{"compound": "neutral complex [Mn(SO4)(H2O)5] in water", "system": "octahedral, sextet, ligand bound by 1 sulfuryl O; ligand, in any protonation state: sulfate", "method": "ωB97M-V/SMD//B3LYP-D4 with no outer waters", "Wiberg bond order from Mn to the ligand's sulfuryl O": 0.20, "lowest Wiberg bond order from Mn to water": 0.14, "highest Wiberg bond order from Mn to water": 0.15}